When a neutral P vacancy (next to 1 Au, 1 P and 2 Pd) in Pd3AuP8 (R-3) (24-atom cell) is calculated with HSE06, the density of states within about 0.4 eV of the Fermi level is 0.239 states/eV per atom.
We ran rev-vdW-DF2 on Mg(Y)× in Mg4YPt2 (P42/mnm) (calculated in a cell of 28 atoms) and found that its density of states within about 0.4 eV of the Fermi level is 0.442 states/eV per atom.
When Y substituting for Ag in L12 Pt3Ag (Pm-3m) (12.5% Y) is calculated with optB88-vdW, the density of states within about 0.4 eV of the Fermi level is 0.919 states/eV per atom.
When Fe(Ni) in NiSe2 (I41/amd) (substituted fraction x = 1/8) is calculated with PBEsol, the density of states within about 0.4 eV of the Fermi level is 0.548 states/eV per atom, the spin polarisation near the Fermi level is -12.20 %, the net spin moment of the cell is 0.996 μB and the largest spin moment on one atom is 1.161 μB.
When Hf4SiN3 (P63/mmc) is calculated with r2SCAN, the density of states within about 0.4 eV of the Fermi level is 0.360 states/eV per atom.
When Ta substituting for Nb (site 3 of 4) in Nb4IrPd3Si4 (Pm) (1 in 8) is calculated with r2SCAN, the density of states within about 0.4 eV of the Fermi level is 0.488 states/eV per atom.
We ran r2SCAN on Sc5ZrRh6 (C2/m) and found that its density of states within about 0.4 eV of the Fermi level is 0.498 states/eV per atom.
When Sr substituting for Y in CaY2Al9 (R-3m) (1 in 8) is calculated with HSE12, the density of states within about 0.4 eV of the Fermi level is 0.346 states/eV per atom.
When Mg(Nb) in rock-salt NbC (substituted fraction x = 1/16) is calculated with BEEF-vdW, the density of states within about 0.4 eV of the Fermi level is 0.367 states/eV per atom.
We ran HSE06 on Al(Ti) in C11b Ti2Pd (substituted fraction x = 1/18) and found that its density of states within about 0.4 eV of the Fermi level is 0.539 states/eV per atom.
We ran r2SCAN on Nb(Ta) in Ta2W3C5 (P-6m2) (with 12.5% niobium) and found that its density of states within about 0.4 eV of the Fermi level is 0.402 states/eV per atom.
We ran optB88-vdW on Mg5Ga4Al4 (P-1) and found that its density of states within about 0.4 eV of the Fermi level is 0.387 states/eV per atom.